Calculated properties

| Formula | Symmetry | Theory | Result |
|---|---|---|---|
| tetragonal Li₂PdAu | P4/mmm, No. 123 | GGA-PBEsol | electron-phonon resistivity ρ_e-ph at room temperature in the lowest-resistivity direction (SOC included) 3.71 uOhm cm; electrical resistivity anisotropy ratio (max/min) including spin-orbit coupling 1.71; electrical resistivity due to phonon scattering at 77 K in the Ziman approximation, with spin-orbit interaction 0.71 uOhm cm; temperature coefficient of the phonon-limited resistivity at room temperature with spin-orbit coupling 0.379 % per K; electron transport lifetime τ_tr at room temperature (Drude model, SOC included) 24.8 fs; plasma frequency (PBEsol+SOC) 6.77 eV |
| orthorhombic ZrTa₂Tc₂Os | Cmmm, No. 65 | GGA-PBEsol | electron-phonon resistivity ρ_e-ph at room temperature in the lowest-resistivity direction (SOC included) 4.48 uOhm cm; electrical resistivity anisotropy ratio (max/min) including spin-orbit coupling 1.49; electrical resistivity due to phonon scattering at 77 K in the Ziman approximation, with spin-orbit interaction 0.64 uOhm cm; temperature coefficient of the phonon-limited resistivity at room temperature with spin-orbit coupling 0.374 % per K; electron transport lifetime τ_tr at room temperature (Drude model, SOC included) 37.7 fs; plasma frequency (PBEsol+SOC) 5.06 eV |
| cubic PdBi₂ | Fm3̄m, No. 225 | GGA-PBEsol | electron-phonon resistivity ρ_e-ph at room temperature in the lowest-resistivity direction (SOC included) 22.65 uOhm cm; electrical resistivity anisotropy ratio (max/min) including spin-orbit coupling 1; electrical resistivity due to phonon scattering at 77 K in the Ziman approximation, with spin-orbit interaction 4.92 uOhm cm; temperature coefficient of the phonon-limited resistivity at room temperature with spin-orbit coupling 0.342 % per K; electron transport lifetime τ_tr at room temperature (Drude model, SOC included) 10.9 fs; plasma frequency (PBEsol+SOC) 4.46 eV |
| cubic ReO₃ | Pm3̄m, No. 221 | GGA-PBEsol | electron-phonon resistivity ρ_e-ph at room temperature in the lowest-resistivity direction (SOC included) 5.78 uOhm cm; electrical resistivity anisotropy ratio (max/min) including spin-orbit coupling 1; resistivity of a square wire of width 8 nm at room temperature, including spin-orbit coupling 13.2 uOhm cm |
| tetragonal NaMg₂Pd₂Pt | P4/mmm, No. 123 | GGA-PBEsol | electron-phonon resistivity ρ_e-ph at room temperature in the lowest-resistivity direction (SOC included) 3.12 uOhm cm; electrical resistivity anisotropy ratio (max/min) including spin-orbit coupling 1.49; electrical resistivity due to phonon scattering at 77 K in the Ziman approximation, with spin-orbit interaction 0.67 uOhm cm; temperature coefficient of the phonon-limited resistivity at room temperature with spin-orbit coupling 0.354 % per K; electron transport lifetime τ_tr at room temperature (Drude model, SOC included) 37.3 fs; plasma frequency (PBEsol+SOC) 6.11 eV |
| hexagonal Pt₂InSb | P6̄m2, No. 187 | GGA-PBEsol | electron-phonon resistivity ρ_e-ph at room temperature in the lowest-resistivity direction (SOC included) 8.67 uOhm cm; electrical resistivity anisotropy ratio (max/min) including spin-orbit coupling 2.99; electrical resistivity due to phonon scattering at 77 K in the Ziman approximation, with spin-orbit interaction 2.31 uOhm cm; temperature coefficient of the phonon-limited resistivity at room temperature with spin-orbit coupling 0.345 % per K; electron transport lifetime τ_tr at room temperature (Drude model, SOC included) 11.1 fs; plasma frequency (PBEsol+SOC) 6.29 eV |
| cubic Ir₂P | Fm3̄m, No. 225 | GGA-PBEsol | electron-phonon resistivity ρ_e-ph at room temperature in the lowest-resistivity direction (SOC included) 6.01 uOhm cm; electrical resistivity anisotropy ratio (max/min) including spin-orbit coupling 1; electrical resistivity due to phonon scattering at 77 K in the Ziman approximation, with spin-orbit interaction 0.93 uOhm cm; temperature coefficient of the phonon-limited resistivity at room temperature with spin-orbit coupling 0.372 % per K; electron transport lifetime τ_tr at room temperature (Drude model, SOC included) 15.6 fs; plasma frequency (PBEsol+SOC) 7.22 eV |
| hexagonal LiIr | P6₃/mmc, No. 194 | GGA-PBEsol | electron-phonon resistivity ρ_e-ph at room temperature in the lowest-resistivity direction (SOC included) 10.38 uOhm cm; electrical resistivity anisotropy ratio (max/min) including spin-orbit coupling 166.51; electrical resistivity due to phonon scattering at 77 K in the Ziman approximation, with spin-orbit interaction 2.63 uOhm cm; temperature coefficient of the phonon-limited resistivity at room temperature with spin-orbit coupling 0.357 % per K; electron transport lifetime τ_tr at room temperature (Drude model, SOC included) 10.1 fs; plasma frequency (PBEsol+SOC) 5.58 eV |
| tetragonal LiPtH | P4/mmm, No. 123 | GGA-PBEsol | electron-phonon resistivity ρ_e-ph at room temperature in the lowest-resistivity direction (SOC included) 2.04 uOhm cm; electrical resistivity anisotropy ratio (max/min) including spin-orbit coupling 2.05; electrical resistivity due to phonon scattering at 77 K in the Ziman approximation, with spin-orbit interaction 0.44 uOhm cm; temperature coefficient of the phonon-limited resistivity at room temperature with spin-orbit coupling 0.499 % per K; electron transport lifetime τ_tr at room temperature (Drude model, SOC included) 22.4 fs; plasma frequency (PBEsol+SOC) 8.39 eV |
| Ba2PtIrN2 | Pmmm | GGA-PBEsol | electron-phonon resistivity ρ_e-ph at room temperature in the lowest-resistivity direction (SOC included) 3.93 uOhm cm; electrical resistivity anisotropy ratio (max/min) including spin-orbit coupling 20.86; electrical resistivity due to phonon scattering at 77 K in the Ziman approximation, with spin-orbit interaction 0.90 uOhm cm; temperature coefficient of the phonon-limited resistivity at room temperature with spin-orbit coupling 0.436 % per K; electron transport lifetime τ_tr at room temperature (Drude model, SOC included) 42.6 fs; plasma frequency (PBEsol+SOC) 4.40 eV |